With r2SCAN+rVV10, we obtain for monolayer Ge2STe in the SnS structure, Ge and S on top, Ge and Te at the bottom (in a form that is relaxed from a start with the two planes slid opposite ways, and the metals close together between the chalcogens, on the polar form's lattice) (remark: not checked against measurements; the gap closes away from the polar form, so it's sensitive to the k-mesh) a relative energy E_rel with the polar configuration as reference of -126.16 meV per 4-atom cell.
With LAK on r2SCAN geometries, we obtain for a Zn atom (bonded to 4 O; 2.37 Å from the defect) at interstitial H (charge -1; as a hydroxyl; nearest metals Zn at 2.4 Å, In at 2.6 Å, Ga at 2.6 Å, In at 2.7 Å and In at 2.9 Å) in amorphous 3:1:1 indium-gallium-zinc oxide (remark: such values missed their lab check; a learned potential made the glass; metals trap two of the electrons, and in HSE06 such forms are almost never as stable as charge +1; includes a lasting rearrangement of the glass) a zinc-67 quadrupolar coupling C_Q of 33.1 MHz.
With r2SCAN+rVV10//rev-vdW-DF2, we obtain for TiCp adsorbed on Si/Ti-terminated Ti5Si3(0001) (remark: the same calculation in rev-vdW-DF2 missed its lab check; run without spin, with rev-vdW-DF2's change with spin added) a reaction energy of formation from solid titanium, gaseous CH4 and gaseous H2 of 3.80 eV.
With PBEsol ΔSCF on r2SCAN+rVV10 geometries, we obtain for a C atom (bonded to 3 C) of intact adsorbed Sc(MeCp)3 on silanol-terminated SiO2 (α-cristobalite, (101) face) with 4.9 single ≡Si–OH sites per nm² (adsorbed at a surface density of 0.61 × 10¹⁴ per cm²) (remark: its lab check passed, but had no case like this; partly dissociated, with a bond stretched by over 18%) a BE(C 1s) relative to E_vac of the surface prior to adsorption (single-line experimental calibration) of 288.76 eV.